First-principles data

Formula, Symmetry, Case, Method, Remark, Result
Zn3In, "I4/mmm, tetragonal", cell parameters taken from Pd3In, DFT (r2SCAN), without LO-TO splitting, highest-frequency Γ mode without LO–TO splitting 184 cm⁻¹
Ir2ZnSi, P4/mmm, -, SevenNet-0 (machine-learned potential), without LO-TO splitting, highest-frequency Γ mode without LO–TO splitting 386 cm⁻¹
InGaBP3, "P3m1, trigonal", -, DFT-PBEsol, -, theoretical bandgap 0.21 eV
Sr2LuWO6, "C2/m, monoclinic", -, optB88-vdW, -, density of states N(E) averaged over approximately EF ± 0.2 eV 0.364 states/eV per atom